Simulation summary

wurtzite AlN, Sb-on-N substitution, spin-1/2 center with charge -1, near-Cs symmetry; HSE06 hybrid DFT; spin population summed over all Al atoms: 0.64 electrons; spin population summed over all N atoms: 0.36 electrons; spin population summed over all Sb atoms: 0.00 electrons